Computed values

At the DFT (r2SCAN) level, beta-germanium(IV) nitride shows a r2SCAN phonon thermal conductivity in the a direction at 300 K from Boltzmann transport theory of 38.96 W/(m K), a component of the lattice thermal conductivity tensor along b at 300 K (DFT-r2SCAN, BTE) of 38.96 W/(m K), a c-axis phonon thermal conductivity κ$_{ph}$ at T = 300 K (Boltzmann transport equation, r²SCAN meta-GGA) of 104.31 W/(m K), a r2SCAN BTE mean free path Λ$_{50}$ at 50% thermal conductivity accumulation at 300 K of 92.0 nm, a κ$_L$ (avg., isotopically pure, 300 K, r2SCAN-BTE) of 70.32 W/(m K) and a four-phonon contribution to the total scattering rate of heat-carrying phonons at 300 K (BTE, r2SCAN) of 6.0 %. When AgGaSe2 (I-42d) is measured, the thermal conductivity is 1.1 W/(m K) (single crystal, in the basal plane) and the thermal conductivity is 1 W/(m K) (single crystal, along c). According to DFT (r2SCAN), chalcopyrite silver gallium diselenide in I$\bar{4}$2d has a r2SCAN phonon thermal conductivity in the a direction at 300 K from Boltzmann transport theory of 0.83 W/(m K), a component of the lattice thermal conductivity tensor along b at 300 K (DFT-r2SCAN, BTE) of 0.83 W/(m K), a c-axis phonon thermal conductivity κ$_{ph}$ at T = 300 K (Boltzmann transport equation, r²SCAN meta-GGA) of 0.75 W/(m K), a r2SCAN BTE mean free path Λ$_{50}$ at 50% thermal conductivity accumulation at 300 K of 8.2 nm, a κ$_L$ (avg., isotopically pure, 300 K, r2SCAN-BTE) of 0.81 W/(m K) and a four-phonon contribution to the total scattering rate of heat-carrying phonons at 300 K (BTE, r2SCAN) of 35.0 %. According to r2SCAN+rVV10, In4Te3Se in P2/c (remark: without scattering by electrons; metallic, and in good metals electrons carry most of the heat; the lattice part leaves out scattering by electrons, so may be too high) has a r2SCAN phonon thermal conductivity in the a direction at 300 K from Boltzmann transport theory of 1.41 W/(m K), a component of the lattice thermal conductivity tensor along b at 300 K (DFT-r2SCAN, BTE) of 1.28 W/(m K), a c-axis phonon thermal conductivity κ$_{ph}$ at T = 300 K (Boltzmann transport equation, r²SCAN meta-GGA) of 1.39 W/(m K), a κ$_L$ (avg., isotopically pure, 300 K, r2SCAN-BTE) of 1.35 W/(m K) and a lattice thermal conductivity along the most conductive direction at 300 K (BTE, r2SCAN) of 1.44 W/(m K). At the DFT (r2SCAN) level, Cu$_2$InGaTe$_4$ (copper indium gallium telluride) in I$\bar{4}$ shows a r2SCAN phonon thermal conductivity in the a direction at 300 K from Boltzmann transport theory of 7.97 W/(m K), a component of the lattice thermal conductivity tensor along b at 300 K (DFT-r2SCAN, BTE) of 7.97 W/(m K), a c-axis phonon thermal conductivity κ$_{ph}$ at T = 300 K (Boltzmann transport equation, r²SCAN meta-GGA) of 7.68 W/(m K), a r2SCAN BTE mean free path Λ$_{50}$ at 50% thermal conductivity accumulation at 300 K of 144.2 nm, a κ$_L$ (avg., isotopically pure, 300 K, r2SCAN-BTE) of 7.98 W/(m K) and a four-phonon contribution to the total scattering rate of heat-carrying phonons at 300 K (BTE, r2SCAN) of 14.5 %.